Computed values

Compound  System  Method  Remark  Result
low-density a-InGaZnO4 (ρ = 5.53 g/cm³)  In atom (bonded to 5 O at 2.07 to 2.24 Å), defect-free, quenched sample 7  HSE06 on r²SCAN geometries  such values missed their lab check, which had only other elements; a learned potential made the glass  ¹¹⁵In quadrupolar coupling constant C_Q 307 MHz
amorphous oxide of In and Ga in the atomic ratio 1:1  In atom (bonded to 6 O; 3.98 Å from the defect) at an O vacancy holding two H (charge 0; as two H on metals; the missing O was bonded to 1 In and 2 Ga; nearest metals Ga at 1.9 Å, Ga at 2.0 Å, In at 2.2 Å, In at 3.5 Å and Ga at 3.7 Å)  HSE06 on r²SCAN geometries  such values missed their lab check, which had only other elements; a learned potential made the glass  ¹¹⁵In quadrupolar coupling constant C_Q -232 MHz
amorphous oxide of In and Ga in the atomic ratio 3:1  In atom (with a share of the trapped electrons; neighbours O at 2.11, 2.12, 2.17 and 2.19 Å; nearest metal Ga at 2.91 Å; 2.16 Å from the defect) at an O vacancy (charge 0; the missing O was bonded to 2 In and 1 Ga; nearest metals Ga at 1.6 Å, In at 2.2 Å, In at 2.6 Å, Ga at 3.0 Å and In at 3.6 Å)  r2SCAN  such values missed their lab check, which had only other elements; a learned potential made the glass  ¹¹⁵In quadrupolar coupling constant C_Q -154 MHz; EFG asymmetry parameter η 0.70
In2O3 in the amorphous state  In atom (bonded to 5 O; 3.24 Å from the defect) at interstitial H (charge -1; as a hydroxyl; nearest metals In at 2.7 Å, In at 2.7 Å, In at 2.8 Å, In at 3.0 Å and In at 3.1 Å)  r2SCAN  such values missed their lab check, which had only other elements; a learned potential made the glass; it may ionize in a larger cell; metals trap two of the electrons, and in HSE06 such forms are almost never as stable as charge +1  ¹¹⁵In quadrupolar coupling constant C_Q 237 MHz; EFG asymmetry parameter η 0.45
a-InGaZnO (In:Ga:Zn = 4:1:1)  In atom (bonded to 6 O at 2.09 to 2.40 Å), defect-free, quenched sample 4  HSE06 on r²SCAN geometries  such values missed their lab check, which had only other elements; a learned potential made the glass  ¹¹⁵In quadrupolar coupling constant C_Q -222 MHz
a-InGaZnO (In:Ga:Zn = 2:2:1)  In atom (bonded to 6 O at 2.10 to 2.50 Å), defect-free, quenched sample 3  r²SCAN with semicore states  such values missed their lab check, which had only other elements; a learned potential made the glass  ¹¹⁵In quadrupolar coupling constant C_Q -270 MHz
amorphous oxide of In and Zn in the atomic ratio 5:1  In atom (bonded to 5 O; 2.67 Å from the defect) at an O vacancy (charge +2; the missing O was bonded to 4 In; nearest metals In at 2.3 Å, In at 2.5 Å, In at 2.6 Å, In at 2.7 Å and Zn at 3.2 Å)  LAK on r²SCAN geometries  such values missed their lab check, which had only other elements; a learned potential made the glass  ¹¹⁵In quadrupolar coupling constant C_Q 306 MHz
amorphous In-Ga-Zn oxide (In:Ga:Zn = 2:1:1)  In atom (bonded to 6 O; to 5 O without the defect; 3.16 Å from the defect) at interstitial H (charge -1; as H on metal; nearest metals In at 1.8 Å, Ga at 2.4 Å, In at 2.6 Å, In at 3.2 Å and Zn at 3.4 Å)  HSE06 on r²SCAN geometries  such values missed their lab check, which had only other elements; a learned potential made the glass; usually not the lowest form at this charge; includes a lasting rearrangement of the glass  ¹¹⁵In quadrupolar coupling constant C_Q -153 MHz
a-InGaZnO (In:Ga:Zn = 4:2:3)  In atom (bonded to 5 O; 3.77 Å from the defect) at an O vacancy holding two H (charge 0; as two H on metals; the missing O was bonded to 3 In; nearest metals In at 1.9 Å, In at 2.2 Å, In at 2.3 Å, Zn at 2.9 Å and Zn at 3.2 Å)  HSE06 on r²SCAN geometries  such values missed their lab check, which had only other elements; a learned potential made the glass  ¹¹⁵In quadrupolar coupling constant C_Q -242 MHz